Task: estimate the PET-OMAD-S (machine-learned potential) result for AlGa2NAs2 (space group P3m1) (-0.75% (0001) biaxial strain).
Answer: volume per atom 18.4 Å³ per atom

Q: What does PBE give for SiO2 (silicon dioxide) (space group P6322) (+0.75% (11-20) biaxial strain)?
A: The E_strained − E_unstrained is 0.985 meV/atom and the mean in-plane stress σ∥ (positive = tensile) is 1.337 GPa.

Q: What does LDA give for Zn2MgSe3 (space group P3m1)?
A: The calculated minimum direct energy gap is 1.371 eV.

Q: What does PBE give for Ta2AsP (space group Imm2) (+4.5% strain applied along the [010] axis) (remark: without LO-TO splitting)?
A: The maximum zone-center phonon frequency (no LO-TO splitting) is 376 cm⁻¹.

Task: estimate the PET-OMAD-S (machine-learned potential) result for AlBNSb (space group R3m) (remark: without LO-TO splitting).
Answer: maximum zone-center phonon frequency (no LO-TO splitting) 838 cm⁻¹

Q: What does MACE-MPA-0+D3(BJ) (machine-learned potential) give for CrIn2O6 (space group P-31m) (-3% strain applied along the [0001] axis)?
A: The E_strained − E_unstrained is 4.283 meV/atom and the stress along the uniaxial loading direction (positive for tension) is -3.629 GPa.

Task: estimate the GFN1-xTB (tight binding) result for GeSi2N4 (space group Cc) (-2% (001) biaxial strain).
Answer: E_strained − E_unstrained 9.737 meV/atom and mean in-plane stress σ∥ (positive = tensile) -7.323 GPa

Task: estimate the MACE-MPA-0 (machine-learned potential) result for HgZn4S5 (space group I-4m2) (remark: without LO-TO splitting).
Answer: maximum zone-center phonon frequency (no LO-TO splitting) 300 cm⁻¹